First-principles data

formula	symmetry	case	method	remark	electron effective mass [m₀]	experimental value
InSc3O6	Cm	-	PBE	-	0.60	-
Ti₂SSe₃	-	two-dimensional structure	PBEsol	doubtful	0.63	-
ZrHfS₄	#164	uniaxial strain ε = -1.5% along [11̄00]	PBEsol	-	0.52	-
MgRbBO₃	#194	-	r2SCAN+rVV10	-	0.41	-
33R-SiC	R3m	+1.6% uniaxial strain along [0001]	r2SCAN	-	0.48	unstrained SiC (phase not stated): electron mass = 0.6 m_e
ZB InP	-	-	PBE	-	0.03	electron mass = 0.077 m_e (conductivity)
Al₆P₅As	#156	-	PBE	-	0.35	-
Ge5SiN8	F-43m	+3% uniaxial strain along [111]	PBEsol	-	0.40	-
CHf2O6	C2	-	revPBE	-	1.40	-
Al₂SrSe₄	#66	at the lattice parameters of SrGa₂Se₄	PBEsol	-	0.21	-
HfZr2TiO8	Pm	+1.5% biaxial strain in the (001) plane	PBE	-	1.24	-
Al₃GaAsSb₃	#8	biaxial ε_∥ = +1%, (100) plane	PBEsol	-	0.05	-
Mg₄GeSiO₈	#156	uniaxial strain ε = +1.6% along [0001]	PBEsol	-	0.41	-
GeSiN₂O	#8	-	PBEsol	-	0.45	-
InAl5N6	Cm	-	r2SCAN	-	0.30	-
TiGeSi₂O₈	#156	-	PBEsol	-	4.18	-
CoFeLa₂O₆	#2	-	PBEsol	doubtful: the gap is so narrow that the bands may be inverted	0.97	-
cubic BaZrO3	Pm-3m	-	r2SCAN	-	0.51	-
Al₃InO₆	#8	-	LDA	-	0.35	-
Ba3GeS4	Pm-3m	-	optB88-vdW	-	0.23	-
Sc3Al2InN6	C2/m	-	r2SCAN	-	0.33	-
Li2AgCl3	C2/m	-	PBE	-	0.45	-
Ti₂HfSr₃O₉	#123	-	r2SCAN+rVV10	-	0.67	-
TaScO₄	#4	biaxial ε_∥ = +1.5%, (100) plane	LDA	-	1.71	-
MoW₃O₁₂	#107	under 3 GPa	r2SCAN	doubtful	0.26	-
Li₂SbPO₆	#148	-	LDA	-	0.66	-
matlockite-type LaOI	-	-	PBE	-	1.01	-
AlScN₂	#166	biaxially strained by +1% in the (101̄0) plane, cell otherwise fixed	PBEsol	doubtful	0.36	-
Ag3PS4	Pmn21	+3.6% biaxial strain in the (001) plane	PBEsol	-	0.22	-
GeSn₂N₄	#11	uniaxial strain ε = +3% along [001]	r2SCAN	-	0.14	-
Zr₂S₃Se	#156	-	LDA	-	0.62	-
YIn₃Sc₄N₈	#6	biaxial ε_∥ = -1.6%, (001) plane	r2SCAN	doubtful	0.45	-